Computed values

Within rSCAN, a neutral Ta vacancy in TaRu3 (space group Pm-3m) (32-atom cell, Ta-rich) (remark: doubtful: it includes the strain energy of another functional's geometry) is found to have a formation energy of 4.65 eV. A neutral Se antisite on the S site (Se_S) (site 2 of 3) in Mo1 S3 Se1 Ti1 (space group P3m1) (pure-element reservoirs, 24-atom supercell) was studied in DFT (r2SCAN) (remark: doubtful: it includes the strain energy of another functional's geometry), where its formation energy equals 0.33 eV. A neutral Ni antisite on the Pd site (Ni_Pd) (site 3 of 3) in Ni3 Pd3 Rb4 S8 (space group C2) (pure-element reservoirs, 36-atom supercell) was studied in PET-OMat-S (machine-learned potential), where its formation energy equals 0.04 eV. Within PBE+D3(BJ), a neutral S vacancy in Al2SeS (space group P-6m2) (32-atom cell, from the pure elements) is found to have a formation energy of 3.94 eV. Within DFT (PBEsol), a neutral Se antisite on the Sn site (Se_Sn) (next to 3 S and 3 Se) in S3 Se5 Sn4 (space group Cm) (pure-element reservoirs, 24-atom supercell) is found to have a formation energy of 1.73 eV. Within DFT (PBE), a neutral Al vacancy in Nb2AlC MAX phase (space group P63/mmc) (under -0.75% of biaxial strain in the (0001) plane (on the ordered crystal's own axes), 32-atom cell, from the pure elements) is found to have a formation energy of 3.25 eV. Within SevenNet-l3i5 (machine-learned potential), the neutral F vacancy (V_F) (next to 1 H) in F4 H3 K1 (space group R3̄c) (pure-element reservoirs, 32-atom supercell) is found to have a formation energy of 5.96 eV. Within DFT (PBEsol), the neutral B vacancy (V_B) (site 1 of 2) in B4 Cr1 Fe1 (space group P6̄m2) (pure-element reservoirs, 24-atom supercell) is found to have a formation energy of 2.76 eV. A neutral Al self-interstitial (Alᵢ) in Al1 In1 N2 Ti4 (space group P6̄m2) (pure-element reservoirs, 32-atom supercell) was studied in DFT (PBE), where its formation energy equals 2.52 eV. A neutral Ag antisite on the Ta site (Ag_Ta) in silver tantalate (space group R3̄c) (pure-element reservoirs, 30-atom supercell) was studied in PET-OMAD-S (machine-learned potential), where its formation energy equals 11.42 eV. Within PBE+D3(BJ), a neutral Se antisite on the W site (Se_W) (next to 6 S) in Mo2 S7 Se1 W2 (space group Cm) (pure-element reservoirs, 24-atom supercell) is found to have a formation energy of 6.01 eV. Within PET-OMat-S (machine-learned potential), a neutral W antisite on the Al site (W_Al) (site 5 of 5) in Al10 Mo1 W1 (space group P312) (pure-element reservoirs, 36-atom supercell) is found to have a formation energy of 1.33 eV. A neutral In antisite on the Ca site (In_Ca) in As2 Ca1 In2 (space group P6₃/mmc) (pure-element reservoirs, 30-atom supercell) was studied in DFT (PBE), where its formation energy equals 2.68 eV. Within DFT (LDA), a neutral Pt vacancy in PtHg2GaPb2 (space group R-3m) (24-atom cell, from the pure elements) (remark: doubtful: it includes the strain energy of another functional's geometry) is found to have a formation energy of 1.06 eV. A neutral In antisite on the Al site (In_Al) in Al1 In2 O6 Sc1 (space group R3) (pure-element reservoirs, 40-atom supercell) was studied in MACE-MPA-0 (machine-learned potential), where its formation energy equals 3.94 eV. The neutral Pb vacancy (V_Pb) (site 1 of 3) in Cd1 Pb5 Te6 (space group P1̄) (pure-element reservoirs, 24-atom supercell) was studied in DFT (LDA), where its formation energy equals 1.72 eV. Within DFT (PBE), a neutral Ga vacancy (site 2 of 2) in Sc3Ga2AlN6 (space group Cm) (36-atom cell, from the pure elements) (remark: doubtful) is found to have a formation energy of 6.49 eV. The neutral Zr vacancy (V_Zr) in Be5 Zr1 (space group P6/mmm) (Zr-rich case, periodic cell with 54 atoms) was studied in DFT (PBE) (remark: doubtful), where its formation energy equals 4.08 eV. Within PET-OMat-S+D3(BJ) (machine-learned potential), the neutral W vacancy (V_W) in Mo1 S4 W1 (space group Pmma) (pure-element reservoirs, 24-atom supercell) is found to have a formation energy of 6.45 eV. A neutral As vacancy (6-fold site) in TaAs2 (space group C2/m) (under -0.8% of biaxial strain in the (010) plane, 36-atom cell, As-rich) was studied in DFT (PBE) (remark: doubtful: it includes the strain energy of another functional's geometry), where its formation energy equals 2.32 eV. Within DFT (PBEsol), the neutral Ge vacancy (V_Ge) in Ge4 Si3 Sn1 (space group P4̄3m) (pure-element reservoirs, 32-atom supercell) is found to have a formation energy of 2.05 eV. Within DFT (PBEsol), the neutral Ag vacancy (V_Ag) in Ag1 Al2 Ti1 (space group P4/mmm) (pure-element reservoirs, 32-atom supercell) is found to have a formation energy of 0.66 eV. Within DFT (PBE), the neutral O vacancy (V_O) (site 4 of 5) in silicon(IV) oxide (space group C2) (O-rich case, periodic cell with 36 atoms) (remark: doubtful: it includes the strain energy of another functional's geometry) is found to have a formation energy of 5.19 eV. Within DFT (PBE), a neutral P vacancy in GaAlNP (space group Pmm2) (under -0.5% of biaxial strain in the (001) plane ({001} on the underlying tetragonal axes), 32-atom cell, from the pure elements) is found to have a formation energy of 1.18 eV. Within SevenNet-l3i5 (machine-learned potential), neutral Li at an interstitial site (Liᵢ) in yttrium orthoniobate (space group P2₁) (pure-element reservoirs, 24-atom supercell) is found to have a formation energy of -0.55 eV. Within DFT (r2SCAN), the neutral Cd vacancy (V_Cd) in Cd2 Se1 Te1 (space group C222) (-3.6% biaxial strain in the (110) plane (cubic {100}), 32-atom supercell, referenced to the pure elements) (remark: doubtful: it includes the strain energy of another functional's geometry) is found to have a formation energy of 2.71 eV. Within DFT (r2SCAN), neutral N at an interstitial site (Nᵢ) in CsCl-type nickel monoaluminide (Al-rich case, periodic cell with 32 atoms) is found to have a formation energy of 1.74 eV. Within DFT (PBEsol), a neutral Ga vacancy in In2GaP3 (space group P3m1) (24-atom cell, from the pure elements) (remark: doubtful) is found to have a formation energy of 4.00 eV. A neutral In antisite on the As site (In_As) (6-fold site) in As4 Ca3 In2 (space group Pnnm) (pure-element reservoirs, 36-atom supercell) was studied in optB88-vdW (remark: doubtful: it includes the strain energy of another functional's geometry), where its formation energy equals 2.42 eV. Within PET-OMat-S+D3(BJ) (machine-learned potential), a neutral Ga antisite on the In site (Ga_In) in Ga3 In1 Se2 Te2 (space group P3m1) (pure-element reservoirs, 32-atom supercell) is found to have a formation energy of -0.25 eV. Within RPBE, a neutral Al antisite on the Si site (Al_Si) in Al2 Cu1 N4 Si1 (space group P6̄m2) (pure-element reservoirs, 32-atom supercell) (remark: doubtful: it includes the strain energy of another functional's geometry) is found to have a formation energy of -0.34 eV. Within DFT (PBE), the neutral Al vacancy (V_Al) (site 3 of 5) in Al10 Nb1 W1 (space group P312) (pure-element reservoirs, 36-atom supercell) is found to have a formation energy of 2.02 eV.